Calculated properties

At the PET-OMAD-S (machine-learned potential) level, ordered Sc0.5In0.5N (space group P-4m2) ((001) in-plane biaxial strain of +1%) shows an E_strained − E_unstrained of 1.238 meV atom⁻¹ and an average in-plane normal stress (+ tensile, − compressive) of 1.316 GPa.

According to PET-MAD-S 1.6 (machine-learned potential), BaCu2S2 (space group I4/mmm) (+3% biaxial strain in the (001) plane, other dimensions held) has an E_strained − E_unstrained of 16.22 meV atom⁻¹ and an average in-plane normal stress (+ tensile, − compressive) of 4.204 GPa.

At the SevenNet-l3i5 (machine-learned potential) level, GaBP2 (space group P3m1) ((0001) in-plane biaxial strain of +2%) shows an E_strained − E_unstrained of 6.746 meV atom⁻¹ and an average in-plane normal stress (+ tensile, − compressive) of 3.268 GPa.

At the r²SCAN+SOC level, LaAuGe (space group P63mc) ((0001) in-plane biaxial strain of -1.5%) shows an E_strained − E_unstrained of 5.166 meV atom⁻¹ and an average in-plane normal stress (+ tensile, − compressive) of -2.485 GPa.

According to DFT-PBEsol, w-boron nitride ((10-10) in-plane biaxial strain of +2%) has an E_strained − E_unstrained of 14.22 meV atom⁻¹ and an average in-plane normal stress (+ tensile, − compressive) of 19.11 GPa.

At the EAM (force field) level, D022 titanium trialuminide ((001) in-plane biaxial strain of -0.75%) (remark: doubtful: it relaxed to a cell whose proportions differ from the given one's by over 8%) shows an E_strained − E_unstrained of 0.949 meV atom⁻¹ and an average in-plane normal stress (+ tensile, − compressive) of -1.237 GPa.

At the DFT-PBEsol level, delafossite silver indium oxide (space group R-3m) ((0001) biaxial strain, ε_∥ = +4.5%, ε_⊥ = 0) shows an E_strained − E_unstrained of 38.78 meV atom⁻¹ and an average in-plane normal stress (+ tensile, − compressive) of 9.078 GPa.

According to DFT-PBEsol, cubic antiperovskite Ca3NSb ((111) in-plane biaxial strain of -1%) has an E_strained − E_unstrained of 2.227 meV atom⁻¹ and an average in-plane normal stress (+ tensile, − compressive) of -1.540 GPa.

According to DFT-PBEsol, InAl2N3 (space group P3m1) ((0001) biaxial strain, ε_∥ = +3%, ε_⊥ = 0) has an E_strained − E_unstrained of 25.47 meV atom⁻¹ and an average in-plane normal stress (+ tensile, − compressive) of 10.94 GPa.

According to r²SCAN+D3(BJ), 2H-SnS2 (space group P-3m1) (-1% biaxial strain in the (0001) plane) has an E_strained − E_unstrained of 2.650 meV atom⁻¹ and an average in-plane normal stress (+ tensile, − compressive) of -1.711 GPa.

At the spline MEAM (force field) level, α-elemental tantalum ((001) biaxial strain, ε_∥ = +1%, ε_⊥ = 0) shows an E_strained − E_unstrained of 5.339 meV atom⁻¹ and an average in-plane normal stress (+ tensile, − compressive) of 4.499 GPa.

According to EAM (force field), ZrMo2 Laves phase ((001) biaxial strain, ε_∥ = +2.4%, ε_⊥ = 0) has an E_strained − E_unstrained of 32.79 meV atom⁻¹ and an average in-plane normal stress (+ tensile, − compressive) of 11.54 GPa.

At the WC level, zinc-blende BP (space group F-43m) (+3% biaxial strain in the (001) plane, other dimensions held) shows an E_strained − E_unstrained of 26.02 meV atom⁻¹ and an average in-plane normal stress (+ tensile, − compressive) of 11.06 GPa.

At the DFT-PBEsol level, hexagonal diamond elemental silicon (space group P63/mmc) (+2.4% strain applied along the [11-20] axis) shows an E_strained − E_unstrained of 5.670 meV atom⁻¹ and a uniaxial stress σ (positive in tension) of 3.677 GPa.

At the DFT-PBE level, GaBPSb (space group P3m1) (-1.5% strain applied along the [0001] axis) shows an E_strained − E_unstrained of 3.115 meV atom⁻¹ and a uniaxial stress σ (positive in tension) of -3.335 GPa.

According to SevenNet-0 (machine-learned potential), antifluorite Li2S (space group Fm-3m) (+2.4% biaxial strain in the (111) plane) has an E_strained − E_unstrained of 4.302 meV atom⁻¹ and an average in-plane normal stress (+ tensile, − compressive) of 1.767 GPa.

At the DFT (LDA) level, half-Heusler ScNiSb (+1.2% strain applied along the [001] axis) shows an E_strained − E_unstrained of 1.592 meV atom⁻¹ and a uniaxial stress σ (positive in tension) of 2.359 GPa.

At the SevenNet-0 (machine-learned potential) level, rock-salt strontium monosulfide ((001) in-plane biaxial strain of -0.75%) shows an E_strained − E_unstrained of 1.137 meV atom⁻¹ and an average in-plane normal stress (+ tensile, − compressive) of -0.889 GPa.

According to DFT-PBEsol, SiSn (space group P-6m2) (+2.25% biaxial strain in the (0001) plane, other dimensions held) has an E_strained − E_unstrained of 11.78 meV atom⁻¹ and an average in-plane normal stress (+ tensile, − compressive) of 3.088 GPa.

According to LAK, ordered Mg0.5Zn0.5Te (space group P-4m2) ((001) in-plane biaxial strain of -4.5%) has an E_strained − E_unstrained of 26.68 meV atom⁻¹ and an average in-plane normal stress (+ tensile, − compressive) of -3.010 GPa.

According to DFT-PBEsol, HfSiC2 (space group P3m1) ((0001) biaxial strain, ε_∥ = +1.6%, ε_⊥ = 0) has an E_strained − E_unstrained of 7.313 meV atom⁻¹ and an average in-plane normal stress (+ tensile, − compressive) of 5.795 GPa.

At the PET-MAD-S 1.6 (machine-learned potential) level, wurtzite zinc monoxide ((0001) in-plane biaxial strain of +1.6%) shows an E_strained − E_unstrained of 4.128 meV atom⁻¹ and an average in-plane normal stress (+ tensile, − compressive) of 3.460 GPa.

At the EAM (force field) level, hexagonal close-packed zirconium ((0001) in-plane biaxial strain of +1%) shows an E_strained − E_unstrained of 2.231 meV atom⁻¹ and an average in-plane normal stress (+ tensile, − compressive) of 1.538 GPa.

According to PET-OMAD-S (machine-learned potential), rock-salt BaS (space group Fm-3m) (+2% biaxial strain in the (001) plane, other dimensions held) has an E_strained − E_unstrained of 8.674 meV atom⁻¹ and an average in-plane normal stress (+ tensile, − compressive) of 2.026 GPa.